Computed values

Calculations on Ta4Nb3 (space group P6/mmm) (on the lattice of Ta4V3) with PET-MAD-S 1.6 (machine-learned potential) yield an elastic tensor component C$_{44}$ of 70.27 GPa, a VRH Poisson's ratio of 0.331, a longitudinal sound velocity v$_l$ (polycrystalline) of 4.899 km/s, a polycrystalline shear wave velocity of 2.465 km/s and a Debye temperature derived from elastic moduli of 324.7 K. Calculations on Ag$_4$Mg$_5$Al (space group P4/mmm) with SCAN+rVV10 (remark: doubtful: it relaxed to a cell whose proportions differ from the given one's by over 8%) yield a calculated VBM–CBM gap of 0.0 eV. Calculations on Cu$_7$Pb (space group Fm$\bar{3}$m) with rSCAN yield a heat of formation of 0.2 eV/atom. With r2SCAN meta-GGA, we obtain for zinc antimonate (space group C2/m) (at 10 GPa) (remark: doubtful) a directionally averaged hole effective mass (harmonic mean) of 1.264 m_e.